Calculated properties

Q: What does r²SCAN+rVV10 give for C in place of Si at the coincident-lattice interface between the Si-terminated (111) face of CoSi₂ and a graphene bilayer (substitutional solute, most open Si site, 1.10 nm² of interface per solute atom, 3:7 commensurate surface cells, in-plane rotation 10.9°, graphene strained 0.1% and 0.1%) (remark: not checked against measurements; an idealized interface, with no sites tried inside the graphene)?
A: The segregation energy from a substitutional site in bulk CoSi2 (negative if bound) is -0.72 eV.